DFT results

| crystal | case | functional | remark | result |
|---|---|---|---|---|
| Mo(110)-(2×1)-O (θ = 1/2, 3-fold hollow sites) | surface Mo atom (bonded to 2 O and 10 Mo, and to Cl of the adsorbate; 1.1 Å below the adsorbate-free surface's top heavy atom) beside adsorbed atomic Cl, adsorbed at a surface density of 0.89 × 10¹⁴ per cm² | PBEsol ΔSCF on r2SCAN+rVV10 geometries | - | Mo 3d5/2 binding energy (referenced to the Fermi level, calibrated to one measured line) 228.31 eV; binding energy offset of the molybdenum 3d5/2 photoemission peak from the substrate's own peak 0.41 eV |
| InGaZnO4 with an amorphous structure | H atom (neighbours In at 1.81 Å (which has 3 O), In at 2.21 Å (5 O); nearest O at 2.70 and 2.77 Å) at an O vacancy holding one H (charge +1; as H on metal; the missing O was bonded to 3 In and 1 Zn; nearest metals In at 2.1 Å, In at 2.3 Å, In at 2.4 Å, Zn at 2.4 Å and Zn at 3.0 Å) | r2SCAN meta-GGA | such values missed their lab check, which had only other elements; a learned potential made the glass | NQCC C_Q for ²H 0.049 MHz; asymmetry ηQ of the quadrupole coupling tensor 0.14 |
| α-cristobalite SiO2(101) with 4.9 single silanols per nm² | N atom (in C16H41HfN4; bonded to 2 C and Hf; N-C 1.46 Å, N-Hf 2.11 Å) of reacted Hf(NEt2)4 (turned into C16H41HfN4 (with H from the slab, on O)), coverage 0.61 per nm² | PBEsol ΔSCF on r2SCAN+rVV10 geometries | not checked against measurements; other products may be lower | core-level N 1s binding-energy shift (relative to N bonded to 2 C and Hf in gaseous Hf(NEt2)4) -0.46 eV |
| a-Si3N4 surface bearing 4.3 NH2 groups and 4.3 NH groups per nm² | RuO4 adsorbed on a full inhibitor layer of butyltrihydroxysilane (bound by Si(nBu)(OH)3 + NH2* → SiC4H11O3* + NH3; 3.4 per nm²), less one molecule per cell,, A = 1.16 nm² per cell | rev-vdW-DF2//r2SCAN+rVV10 | not checked against measurements; one patch of a glass that a learned potential made; the reference layer relaxed to a lower form; the slab has a lower form | molecular adsorption energy, E(surface + molecule) − E(surface) − E(molecule) -0.75 eV |
| gaseous 1-isopropylcyclopentadiene (iPrCpH) | C atom (bonded to H and 2 C; C-C 1.35 to 1.46 Å; the lower in binding energy of 2 such), free gas-phase molecule | HSE06 ΔSCF on r2SCAN+rVV10 geometries | - | vacuum-referenced C 1s core-level binding energy calibrated against one experimental peak 289.84 eV; C 1s binding energy shift relative to C bonded to 4 H in gas-phase CH4 -1.00 eV |
| polar orthorhombic (Pca21) ZrO2 with Co on 9.38% of the cation sites and compensating vacancies on 4.69% of the O sites | stress-free, one quasi-random Zr29Co3O61 cell, single domain, axis 1 the long one and 3 along the polarization as counted from fluorite | r2SCAN meta-GGA | not checked against measurements | piezoelectric coefficient e33 -0.65 C/m2; piezoelectric coefficient e31 -0.75 C/m2; piezoelectric coefficient e32 -1.15 C/m2; piezoelectric coefficient e15 -0.09 C/m2; piezoelectric coefficient e24 0.61 C/m2 |
| interstitial H in amorphous In-Ga-Zn oxide (In:Ga:Zn = 2:2:1) | charge -1, with H bonded to Ga at 1.58 Å, and 2.57 Å from the nearest O | r2SCAN meta-GGA | a learned potential made the glass; this method's wavenumbers just missed their lab check | highest-frequency H vibrational mode (harmonic) 1763 cm^-1; net Bader charge of H -0.42 e |
| Y single atom on a free-standing 1H-TaS2 monolayer with a single O-for-S substitution in the top S layer | - | rev-vdW-DF2 | not checked against measurements | permeation barrier through the sheet from the upper side, relative to the adsorption site where the atom lands 4.44 eV; Eb(bottom→top) through the sheet, referenced to the landing site 3.84 eV |